Simulation summary

When Na on Sr's site next to Sc on Ti's site in tetragonal SrTiO3 (space group I4/mcm) (charge -1, spin 1/2, about C1 symmetry, nucleus: O with 2 Ti at 1.92 to 2.01 Å and 2 Sr at 2.65 to 2.71 Å, 2.7 Å from the atom with the most spin) is calculated with HSE (remark: this charge is never the stable one; some of the distortion may be the host's own), the oxygen-17 hyperfine interaction tensor eigenvalue closest to zero is 0.84 MHz, the intermediate-magnitude principal value of the ¹⁷O hyperfine tensor is 1.13 MHz, the oxygen-17 hyperfine interaction tensor eigenvalue farthest from zero is -19.1 MHz and the core correction A_1c to the ¹⁷O Fermi-contact hyperfine coupling is 5.62 MHz.

We ran HSE06 on r²SCAN geometries on a Ga atom (bonded to 4 O; 2.06 Å from the defect) at an O vacancy (charge 0; the missing O was bonded to 3 Ga; nearest metals Ga at 1.5 Å, Ga at 1.9 Å, Ga at 2.1 Å, Zn at 3.2 Å and Zn at 3.6 Å) in amorphous Ga-Zn mixed oxide with a molar Ga-to-Zn ratio of 1:1 (remark: such values missed their lab check; a learned potential made the glass; includes a lasting rearrangement of the glass) and found that its ⁷¹Ga C_Q is -14.7 MHz.

When a surface S atom (bonded to H, and to 2 O of the adsorbate; 0.9 Å above the adsorbate-free surface's top heavy atom) beside reacted O3 (split into HO2 (with H from the slab, on S) and HOS (with SH from the slab, on Zn)) on zinc-blende ZnS(110), with one H2S for each top Zn, a third of them split into SH and H (coverage 0.82 per nm²) is calculated with r²SCAN+rVV10 (remark: the surface is metastable, as it has a lower form; other products may be lower), the bond length d(S-H) is 1.38 angstrom, the shortest surface–adsorbate S–O distance is 1.50 angstrom and the max. S-O bond length (substrate-adsorbate) is 1.60 angstrom.

We ran ωB97M-V/SMD//B3LYP-D4 on the aqueous cleavage of the Si-H bond of SiH(SiH3)2-H (a cluster model of silicon) by F⁻ (no further explicit waters, etchant at 1 mol/L, associative path) (remark: this method missed its lab check; rough, as its top isn't a saddle; with so few waters the barrier may be far off) and found that its effective activation Gibbs energy at 25 °C (maximum rise above the lowest preceding minimum, reactants included) is 88.9 kJ mol⁻¹, its base-10 logarithm of the per-bond Eyring rate in s⁻¹ at 25 °C and an etchant concentration of 1 mol L⁻¹ is -2.8 and its dilute-limit log k at 25 °C (k = second-order Eyring rate constant per bond in M⁻¹ s⁻¹) is 1.9.